ZnReCl6 (P-31c) was studied in r2SCAN+rVV10, where its energy of formation equals -1.1 eV per atom.